Computed values

Pu3U2O10 in No. 12 | r²SCAN+U | depth of the other spin channel's band edge below the valence band maximum 2.52 eV | conduction band edge splitting ΔEc between spin channels 1.24 eV
Ti2K5S6 in No. 15 | r²SCAN+rVV10 | depth of the other spin channel's band edge below the valence band maximum 1.40 eV | conduction band edge splitting ΔEc between spin channels 0.20 eV
FeCo5O12 in No. 12 | r²SCAN+U+rVV10 | depth of the other spin channel's band edge below the valence band maximum 0.11 eV | conduction band edge splitting ΔEc between spin channels 0.34 eV
MnPo2O6 in P21/c | r²SCAN+U | depth of the other spin channel's band edge below the valence band maximum 0.24 eV | conduction band edge splitting ΔEc between spin channels 0.24 eV
CeAgCs2Cl6 in No. 225 | r²SCAN+U | depth of the other spin channel's band edge below the valence band maximum 1.00 eV | conduction band edge splitting ΔEc between spin channels 0.88 eV
UIn2PbBr8 in No. 2 | r²SCAN+U | depth of the other spin channel's band edge below the valence band maximum 0.03 eV | conduction band edge splitting ΔEc between spin channels 0.99 eV
TaCrLaO6 in No. 163 | r²SCAN+U | depth of the other spin channel's band edge below the valence band maximum 0.81 eV | conduction band edge splitting ΔEc between spin channels 1.69 eV
CuCaNaF6 in No. 163 | r²SCAN | depth of the other spin channel's band edge below the valence band maximum 0.37 eV | conduction band edge splitting ΔEc between spin channels 5.11 eV
ZnTcF6 in R-3 | r²SCAN | depth of the other spin channel's band edge below the valence band maximum 2.10 eV | conduction band edge splitting ΔEc between spin channels 0.91 eV
TiK2CsF6 in No. 14 | r²SCAN+U | depth of the other spin channel's band edge below the valence band maximum 4.52 eV | conduction band edge splitting ΔEc between spin channels 0.47 eV
C8H12CuN6O4 in No. 2 | r²SCAN+rVV10 | depth of the other spin channel's band edge below the valence band maximum 0.68 eV | conduction band edge splitting ΔEc between spin channels 0.89 eV
NbCe3O4S3 in No. 55 | r²SCAN | depth of the other spin channel's band edge below the valence band maximum 2.19 eV | conduction band edge splitting ΔEc between spin channels 0.33 eV
Cu2U3O8(CO3)2(OH)2·4H2O in P-1 | r²SCAN+U+rVV10 | depth of the other spin channel's band edge below the valence band maximum 0.11 eV | conduction band edge splitting ΔEc between spin channels 0.00 eV
FeZnMg30O32 in No. 123 | r²SCAN+U | depth of the other spin channel's band edge below the valence band maximum 0.79 eV | conduction band edge splitting ΔEc between spin channels 0.05 eV
WAg3Cl8 in No. 21 | r²SCAN+U+rVV10 | depth of the other spin channel's band edge below the valence band maximum 0.12 eV | conduction band edge splitting ΔEc between spin channels 0.66 eV
Pu4SrO12 in No. 12 | r²SCAN+U | depth of the other spin channel's band edge below the valence band maximum 0.90 eV | conduction band edge splitting ΔEc between spin channels 0.70 eV
TiLi2NaF8 in No. 10 | r²SCAN | depth of the other spin channel's band edge below the valence band maximum 0.16 eV | conduction band edge splitting ΔEc between spin channels 2.95 eV
CrSc2Cs3Se6 in No. 12 | r²SCAN+rVV10 | depth of the other spin channel's band edge below the valence band maximum 0.04 eV | conduction band edge splitting ΔEc between spin channels 0.13 eV
PaSrBr6 in No. 15 | r²SCAN+rVV10 | depth of the other spin channel's band edge below the valence band maximum 2.32 eV | conduction band edge splitting ΔEc between spin channels 0.41 eV
Gd3La5O12 in No. 1 | r²SCAN | depth of the other spin channel's band edge below the valence band maximum 0.06 eV | conduction band edge splitting ΔEc between spin channels 0.03 eV
PaHgTl2Br6 in No. 1 | r²SCAN+rVV10 | depth of the other spin channel's band edge below the valence band maximum 1.55 eV | conduction band edge splitting ΔEc between spin channels 0.41 eV
CrTlNa2Br6 in No. 146 | r²SCAN+U+rVV10 | depth of the other spin channel's band edge below the valence band maximum 0.03 eV | conduction band edge splitting ΔEc between spin channels 1.51 eV
PbFeTe2O6 in No. 15 | r²SCAN+U+rVV10 | depth of the other spin channel's band edge below the valence band maximum 0.58 eV | conduction band edge splitting ΔEc between spin channels 0.05 eV
C6H10BaNiO11 in No. 9 | r²SCAN+U+rVV10 | depth of the other spin channel's band edge below the valence band maximum 0.48 eV | conduction band edge splitting ΔEc between spin channels 0.04 eV
LiMn2P4O14 in No. 1 | r²SCAN+U | depth of the other spin channel's band edge below the valence band maximum 0.79 eV | conduction band edge splitting ΔEc between spin channels 1.67 eV
Ni2CoV3P6O24 in No. 1 | r²SCAN+U | depth of the other spin channel's band edge below the valence band maximum 0.59 eV | conduction band edge splitting ΔEc between spin channels 0.00 eV
Ti4Fe3CaO12 in No. 204 | r²SCAN+U | depth of the other spin channel's band edge below the valence band maximum 0.27 eV | conduction band edge splitting ΔEc between spin channels 0.05 eV
C6H12CuN6O10 in No. 2 | r²SCAN+U+rVV10 | depth of the other spin channel's band edge below the valence band maximum 0.07 eV | conduction band edge splitting ΔEc between spin channels 1.77 eV
VCaO3 in No. 2 | r²SCAN+U | depth of the other spin channel's band edge below the valence band maximum 1.75 eV | conduction band edge splitting ΔEc between spin channels 0.75 eV
NpTlK2Cl6 in No. 14 | r²SCAN+U | depth of the other spin channel's band edge below the valence band maximum 1.64 eV | conduction band edge splitting ΔEc between spin channels 0.56 eV
RaGdCl5 in C2/c | r²SCAN+rVV10 | depth of the other spin channel's band edge below the valence band maximum 0.05 eV | conduction band edge splitting ΔEc between spin channels 0.93 eV
VIn3F6 in No. 58 | r²SCAN+U | depth of the other spin channel's band edge below the valence band maximum 0.02 eV | conduction band edge splitting ΔEc between spin channels 0.38 eV